First-principles data

Calculations on fcc Cu (+1.6% uniaxial strain along [110]) with DFT (LDA) yield a density of states within about 0.2 eV of the Fermi energy of 0.299 states/eV per atom and a Fermi-surface average of vF of 10.86 10⁵ m/s.
Calculations on RuCo3GeSi3 (R3) (-0.75% biaxial strain in the (0001) plane) with DFT-PBEsol yield a density of states within about 0.2 eV of the Fermi energy of 0.583 states/eV per atom, a spin polarization P close to the Fermi level of -39.79 %, a largest on-site spin moment of 0.273 μ_B, a strain energy per atom of 1.496 meV/atom and a mean in-plane normal stress in the tension-positive convention of -2.886 GPa.
Calculations on CSi7 (P3m1, trigonal) with DFT-PBEsol yield a density of states within about 0.2 eV of the Fermi energy of 0.113 states/eV per atom.
Calculations on PtPdSi2 (P21/m) (-2% biaxial strain in the (010) plane) with DFT-PBE yield a density of states within about 0.2 eV of the Fermi energy of 0.212 states/eV per atom.
Calculations on WPtS4 (P2/m) (on the lattice of WPtSe4) with DFT-PBE yield a density of states within about 0.2 eV of the Fermi energy of 0.466 states/eV per atom.
Calculations on WN (P6_3mc, hexagonal) with WC yield a density of states within about 0.2 eV of the Fermi energy of 0.685 states/eV per atom and a Fermi-surface average of vF of 3.949 10⁵ m/s.
With PBE+D3(BJ), we obtain for Zn2SbBr (R3m, rhombohedral) a density of states within about 0.2 eV of the Fermi energy of 0.142 states/eV per atom.
Calculations on rock-salt ZrN (Fm-3m, cubic) (+1.2% biaxial strain in the (001) plane) with rSCAN yield a density of states within about 0.2 eV of the Fermi energy of 0.329 states/eV per atom, a Fermi-surface average of vF of 10.24 10⁵ m/s, a strain energy per atom of 6.156 meV/atom and a mean in-plane normal stress in the tension-positive convention of 6.931 GPa.
Calculations on VNBr (Cmmm) (at 6 GPa) with optB86b-vdW yield a density of states within about 0.2 eV of the Fermi energy of 0.447 states/eV per atom, a spin polarization P close to the Fermi level of 52.54 % and a largest on-site spin moment of 0.858 μ_B.
Calculations on Mn3Ru3In2C2 (Pmmm, orthorhombic) with DFT-PBEsol (remark: not the ground state; doubtful) yield a density of states within about 0.2 eV of the Fermi energy of 0.681 states/eV per atom.
With DFT-PBE, we obtain for HfTa (P-3m1, trigonal) a density of states within about 0.2 eV of the Fermi energy of 1.523 states/eV per atom and a Fermi-surface average of vF of 2.983 10⁵ m/s.
With PW91, we obtain for body-centered cubic Tc a density of states within about 0.2 eV of the Fermi energy of 1.465 states/eV per atom, a Fermi-surface average of vF of 5.630 10⁵ m/s and an E − E_fcc of 192.4 meV/atom.
With DFT-r2SCAN, we obtain for TaWCO (P3m1, trigonal) a density of states within about 0.2 eV of the Fermi energy of 0.768 states/eV per atom and a Fermi-surface average of vF of 2.047 10⁵ m/s.
With DFT-PBEsol, we obtain for Sc3Ta3Cd2 (P-4m2, tetragonal) (+2% biaxial strain in the (100) plane) a density of states within about 0.2 eV of the Fermi energy of 0.801 states/eV per atom.
Calculations on CuSnO2 (P4mm, tetragonal) (+3% uniaxial strain along [100]) with DFT (LDA) yield a density of states within about 0.2 eV of the Fermi energy of 0.415 states/eV per atom, a Fermi-surface average of vF of 3.518 10⁵ m/s and a σ (uniaxial, tension positive) of 3.937 GPa.
With DFT-PBE, we obtain for RhPt2 (P-3m1, trigonal) a density of states within about 0.2 eV of the Fermi energy of 1.927 states/eV per atom and a Fermi-surface average of vF of 3.527 10⁵ m/s.
With DFT-PBE, we obtain for W2MoSi6 (C2/m) a density of states within about 0.2 eV of the Fermi energy of 0.088 states/eV per atom.
With DFT-PBEsol, we obtain for Li2F3 (R-3c, rhombohedral) a density of states within about 0.2 eV of the Fermi energy of 1.258 states/eV per atom.
With DFT-r2SCAN, we obtain for a nanosheet of AgTa2S4 a density of states within about 0.2 eV of the Fermi energy of 0.315 states/eV per atom.
With DFT-r2SCAN, we obtain for hcp Ag (started as hcp) a density of states within about 0.2 eV of the Fermi energy of 0.268 states/eV per atom, a Fermi-surface average of vF of 14.26 10⁵ m/s, a Hill-averaged shear modulus GH of 31.01 GPa, a Hill-averaged Young's modulus of 84.82 GPa, an E − E_fcc of 4.69 meV/atom and a νH of 0.368. As measured, Ag (Fm-3m) has a shear modulus of 28.6 GPa. As measured, Ag (fcc, Fm-3m) has a Young's modulus of 75.8 GPa and a Poisson's ratio of 0.37 (annealed).
Calculations on Si2GeSn (P-6m2) (+2.4% biaxial strain in the (0001) plane) with DFT (LDA) yield a density of states within about 0.2 eV of the Fermi energy of 0.137 states/eV per atom, a strain energy per atom of 13.38 meV/atom and a mean in-plane normal stress in the tension-positive convention of 3.616 GPa.
Calculations on PdPb2 (I4/mcm, tetragonal) (+1.5% biaxial strain in the (001) plane) with DFT-r2SCAN yield a density of states within about 0.2 eV of the Fermi energy of 0.495 states/eV per atom, a strain energy per atom of 3.728 meV/atom and a mean in-plane normal stress in the tension-positive convention of 1.686 GPa.
With DFT-r2SCAN, we obtain for Cr3Si (Pm-3n, cubic) (+2% biaxial strain in the (110) plane) a density of states within about 0.2 eV of the Fermi energy of 0.675 states/eV per atom, a strain energy per atom of 14.69 meV/atom and a mean in-plane normal stress in the tension-positive convention of 10.10 GPa.
With DFT (LDA), we obtain for W3Co2Ni (P-3m1, trigonal) a density of states within about 0.2 eV of the Fermi energy of 0.884 states/eV per atom.